DFT results

DFT-HSE06 gives a fluorine atom occupying an oxygen lattice site next to a magnesium atom occupying a gallium lattice site in β-gallium sesquioxide (space group C2/m) (charge +1, spin 1/2, on the O site with 3 Ga at a mean 1.91 Å and the Ga site with 6 O at a mean 2.00 Å, about C1 symmetry, nucleus: Ga with 4 O at 1.80 to 1.92 Å, 1.92 Å from the atom with the most spin) (remark: the isotropic part lacks core polarization) an isotropic ⁶⁹Ga hyperfine coupling a of -76.3 MHz and an axial ⁶⁹Ga hyperfine coupling b (A∥ = a + 2b) of 2.21 MHz. PBEsol on HSE06 geometries predicts that a cadmium atom occupying a gallium lattice site next to an iron atom occupying a gallium lattice site in hexagonal gallium mononitride (charge -1, spin 5/2, about Cs symmetry, nucleus: Ga with 4 N at 1.94 to 1.95 Å, 3.17 Å from the atom with the most spin, mean of 2 alike, the lower in isotropic coupling's size of 2 such) (remark: the isotropic part lacks core polarization) has an isotropic ⁶⁹Ga hyperfine coupling a of 9.50 MHz and an axial ⁶⁹Ga hyperfine coupling b (A∥ = a + 2b) of 1.03 MHz.